Simulation summary

RhPd₃Te₆ [R3, no. 146]; hybrid DFT (HSE06); density of states within about 0.4 eV of the Fermi level: 0.445 states/eV per atom
Hf₃TiCrN₄ [Cm, no. 8]; DFT (PBEsol); density of states within about 0.4 eV of the Fermi level: 0.347 states/eV per atom; spin polarisation near the Fermi level: -12.43 %; largest spin moment on one atom: 0.396 μB; energy of mixing from Ti4CrN4 and Hf4CrN4 in the I4/m structure: 19.02 meV/atom
YHfCo4 [F-43m]; DFT (PBEsol); density of states within about 0.4 eV of the Fermi level: 1.240 states/eV per atom; spin polarisation near the Fermi level: -38.64 %; largest spin moment on one atom: 0.846 μB
B2 VRu [Pm-3m], Ti substituting for V, 1 in 16; r2SCAN+rVV10; density of states within about 0.4 eV of the Fermi level: 1.506 states/eV per atom
Sc2MnGe2 [P4/mbm]; HISS (remark: not the ground state); density of states within about 0.4 eV of the Fermi level: 0.312 states/eV per atom; spin polarisation near the Fermi level: -13.27 %; largest spin moment on one atom: 4.467 μB
BaInBi₄ [F4̄3m, no. 216], Sb_Bi defect, dopant: Sb, 25%; DFT (r2SCAN) (remark: doubtful: the cells may differ in a second way, such as a distortion that only some of them made, so their differences needn't come from the stated change); density of states within about 0.4 eV of the Fermi level: 0.434 states/eV per atom
Cu₇Si [Fm3̄m, no. 225], As_Si defect, sublattice concentration 1/4; DFT (r2SCAN); density of states within about 0.4 eV of the Fermi level: 0.263 states/eV per atom
monoclinic tungsten diphosphide; SCAN (remark: doubtful: the average over energy may be far from the value at the Fermi level itself, and can even change the other way); density of states within about 0.4 eV of the Fermi level: 0.286 states/eV per atom
V₆RhCo [Pm3̄, no. 200], neutral Vac_Rh defect, cell size N_atoms = 32; DFT (PBEsol); density of states within about 0.4 eV of the Fermi level: 1.130 states/eV per atom
HfZrTi₄N₆ [P3m1, no. 156], neutral V_Zr defect, cell size N_atoms = 48; r2SCAN+SOC; density of states within about 0.4 eV of the Fermi level: 0.374 states/eV per atom
Hf₂Si (dihafnium silicide) [I4/mcm, no. 140], Pd_Si defect, dopant: Pd, 12.5%; rMS-RPBEl; density of states within about 0.4 eV of the Fermi level: 0.640 states/eV per atom
CoCuAl2 [Fm-3m], Ni substituting for Cu, 1 in 8; DFT (r2SCAN); density of states within about 0.4 eV of the Fermi level: 0.512 states/eV per atom